## Ru(0001) (clean surface), bis(ethylcyclopentadienyl)ruthenium adsorbed on a full inhibitor layer of butylsilane (bound by SiH3(nBu) → SiC4H10* + H2; 6.3 per nm²), slab cell with a surface area of 1.57 nm²
optB88-vdW//r2SCAN+rVV10 results
remark: not checked against measurements; the reference layer relaxed to a lower form
adsorption energy for molecular (undissociated) adsorption, negative if favorable: -0.91 eV

## disordered RuO2 layer on Ru(0001), with 3.8 OH per nm² (a model of ruthenium's native oxide), HfCl4 adsorbed on a full inhibitor layer of butanethiol (bound by BuSH + OH* → C4H9S* + H2O; 3.8 per nm²), less one molecule per cell,, 1.57 nm² cell
rev-vdW-DF2//r2SCAN+rVV10 results
remark: not checked against measurements; includes a rearrangement of the surface; its electronic state is in doubt; one patch of a glass that a learned potential made; the reference layer relaxed to a lower form
adsorption energy for molecular (undissociated) adsorption, negative if favorable: -1.41 eV

## W(110) (clean surface), triethylaluminium adsorbed on a full inhibitor layer of aniline (bound by aniline → C6H6N* + ½ H2; 2.7 per nm²), less one molecule per cell,, slab cell with a surface area of 1.48 nm²
optB88-vdW//r2SCAN+rVV10 results
remark: not checked against measurements
adsorption energy for molecular (undissociated) adsorption, negative if favorable: -1.74 eV

## bare C54-TiSi2(001), H2 adsorbed on a full inhibitor layer of acetic acid (bound by AcOH → C2H3O2* + H*; 3.2 per nm²), 1.57 nm² cell
rev-vdW-DF2//r2SCAN+rVV10 results
remark: r2SCAN+rVV10 missed its lab check on layers' densities and losses; the slab has a lower form
adsorption energy for molecular (undissociated) adsorption, negative if favorable: -0.10 eV

## bare TiN(100), H2O adsorbed on a full inhibitor layer of butylphosphonic acid (bound by BuPO3H2 → PC4H10O3* + ½ H2; 5.6 per nm²), 1.78 nm² cell
RPBE//r2SCAN+rVV10 results
remark: r2SCAN+rVV10 missed its lab check on layers' densities and losses; its electronic state is in doubt
adsorption energy for molecular (undissociated) adsorption, negative if favorable: 0.06 eV

## amorphous MoO3 with 4.1 OH per nm² (a model of molybdenum's native oxide), carrying the product of O-H* + MoO2(acac)2 → O-MoO2(acac)* + Hacac, H2 adsorbed, slab cell with a surface area of 1.46 nm²
optB88-vdW//r2SCAN+rVV10 results
remark: not checked against measurements; one patch of a glass that a learned potential made; the precursor's own reaction is doubtful
adsorption energy for molecular (undissociated) adsorption, negative if favorable: -0.12 eV

## amorphous SiO2 with 4.1 OH per nm², (cyclopentadienyl)tris(dimethylamido)hafnium adsorbed on a full inhibitor layer of octylphosphonic acid (bound by OctPO3H2 + OH* → PC8H18O3* + H2O; 4.1 per nm²), 1.45 nm² cell
HSE06-D3(BJ)//r2SCAN+rVV10 results
remark: not checked against measurements; one patch of a glass that a learned potential made; the slab has a lower form
adsorption energy for molecular (undissociated) adsorption, negative if favorable: -0.68 eV

## a-HfO₂ slab with 6.7 surface OH per nm², (cyclopentadienyl)trimethoxohafnium adsorbed on a full inhibitor layer of aniline (bound by aniline + OH* → C6H6N* + H2O; 4.2 per nm²), less one molecule per cell,, slab cell with a surface area of 1.19 nm²
r2SCAN+rVV10 results
remark: not checked against measurements; it binds more strongly between the inhibitors; one patch of a glass that a learned potential made
adsorption energy for molecular (undissociated) adsorption, negative if favorable: -0.98 eV

## Cu(111) (clean surface), SiH3(NSi2H6) adsorbed on a full inhibitor layer of butanethiol (bound by BuSH → C4H9S* + ½ H2; 6.1 per nm²), slab cell with a surface area of 1.48 nm²
r2SCAN+rVV10 results
remark: not checked against measurements
adsorption energy for molecular (undissociated) adsorption, negative if favorable: -0.28 eV

## OH-covered wurtzite CoO(0001) (5.7 bridging OH/nm²) as a model for the native oxide on Co, HfI4 adsorbed, slab cell with a surface area of 1.40 nm²
r2SCAN+rVV10 results
remark: not checked against measurements; includes a rearrangement of the surface
adsorption energy for molecular (undissociated) adsorption, negative if favorable: -4.08 eV

## GaN(0001) with three OH and one H₂O per four surface Ga atoms, MoF6 adsorbed, slab cell with a surface area of 1.05 nm²
r2SCAN+rVV10 results
remark: not checked against measurements; includes a surface proton's move; the polar slab has an unscreened field; the slab has a lower form
adsorption energy for molecular (undissociated) adsorption, negative if favorable: -1.72 eV

## amorphous Al2O3 with 7.2 OH per nm², MoO2Cl2 adsorbed on a full inhibitor layer of pinacolborane (bound by HBpin + H* → BC6H12O2* + H2; 2.7 per nm²), 1.11 nm² cell
r2SCAN+rVV10 results
remark: not checked against measurements; one patch of a glass that a learned potential made; the slab has a lower form
adsorption energy for molecular (undissociated) adsorption, negative if favorable: -0.61 eV

## bare Mo(110), Mo(CO)6 adsorbed on a full inhibitor layer of N,N-dimethylaniline (bound by PhNMe2 → C8H10N* + ½ H2; 2.0 per nm²), 1.54 nm² cell
r2SCAN+rVV10 results
remark: not checked against measurements
adsorption energy for molecular (undissociated) adsorption, negative if favorable: -0.62 eV

## amorphous WO₃ with 4.1 × 10¹⁴ OH/cm² (model of W native oxide), HfCl4 adsorbed on a full inhibitor layer of 3-hexyne (bound by hexyne + H* → C6H11*; 2.7 per nm²), less one molecule per cell,, slab cell with a surface area of 1.46 nm²
HSE06-D3(BJ)//r2SCAN+rVV10 results
remark: not checked against measurements; one patch of a glass that a learned potential made; the adsorbed precursor has a lower state, perhaps behind a barrier
adsorption energy for molecular (undissociated) adsorption, negative if favorable: -0.93 eV

## bare cubic-phase TaN(100) with a distortion, butanethiol adsorbed, slab cell with a surface area of 1.54 nm²
rev-vdW-DF2//r2SCAN+rVV10 results
remark: not checked against measurements; a structure isn't fully relaxed; its electronic state is in doubt; the ideal slab's distortion is peculiar to this cell
adsorption energy for molecular (undissociated) adsorption, negative if favorable: -1.22 eV

## amorphous Si3N4 with 4.3 NH2 and 4.3 NH per nm², tricarbonyl(trimethylenemethane)ruthenium adsorbed on a full inhibitor layer of pinacolborane (bound by HBpin + H* → BC6H12O2* + H2; 1.7 per nm²), 1.16 nm² cell
ωB97M-V//r2SCAN+rVV10 results
remark: not checked against measurements; one patch of a glass that a learned potential made; the slab has a lower form
adsorption energy for molecular (undissociated) adsorption, negative if favorable: -0.64 eV